Calculated properties

Sr₂Mn₂ZnSn₃ (space group I4mm, #107); r2SCAN; density of states at the Fermi level 0.553 states/eV per atom; spin polarisation near the Fermi level -21.53 %; largest spin moment on one atom 3.705 μB
HfZrCN (space group P-6m2, #187), -3% isotropic strain within the (0001) plane; PBEsol; density of states at the Fermi level 0.265 states/eV per atom
La₂TiFeO₆ (space group P4/mmm, #123), 5 GPa; rVV10; density of states at the Fermi level 0.258 states/eV per atom; spin polarisation near the Fermi level -69.03 %
SnGe (space group P63mc), at 0.5 GPa; PBE; density of states at the Fermi level 0.020 states/eV per atom
PbSn9 (space group C2), at 1 GPa; PBEsol; density of states at the Fermi level 0.448 states/eV per atom
VGeSi (space group I4mm, #107); LDA; density of states at the Fermi level 0.402 states/eV per atom; mean Fermi velocity 5.086 10⁵ m/s
NbSiCSn (space group P3m1, #156); PBE; density of states at the Fermi level 0.993 states/eV per atom
Ga₂Ge₂Se₂S₃ (space group P3m1, #156); rev-vdW-DF2; density of states at the Fermi level 0.092 states/eV per atom
Zn₂AsI (space group P-6m2, #187), 0.5 GPa; r2SCAN; density of states at the Fermi level 0.168 states/eV per atom; mean Fermi velocity 5.418 10⁵ m/s
Cs₂FeCl₄ (space group I4/mmm, #139); LDA; density of states at the Fermi level 0.791 states/eV per atom; spin polarisation near the Fermi level -100 %; largest spin moment on one atom 3.531 μB
Pb₂BiNbO₆ (space group P4/mmm, #123); r²SCAN+rVV10; density of states at the Fermi level 0.192 states/eV per atom
TiGe2 (space group Immm); LDA; density of states at the Fermi level 0.564 states/eV per atom; mean Fermi velocity 5.782 10⁵ m/s
MnCoPtNi (space group Pmmm); PBEsol; density of states at the Fermi level 0.983 states/eV per atom; mean Fermi velocity 2.894 10⁵ m/s; spin polarisation near the Fermi level 38.73 %; largest spin moment on one atom 2.770 μB
CoPtPdZn (space group Pmm2, #25), +1% isotropic strain within the (100) plane; PBEsol; density of states at the Fermi level 0.959 states/eV per atom; mean Fermi velocity 2.550 10⁵ m/s; spin polarisation near the Fermi level -72.09 %; largest spin moment on one atom 1.960 μB
Ru (ruthenium metal) (space group Im-3m, #229); LDA; density of states at the Fermi level 1.876 states/eV per atom
Cs₂AuSbCl₆ (space group P4/mmm, #123); optB88-vdW (remark: doubtful); density of states at the Fermi level 0.180 states/eV per atom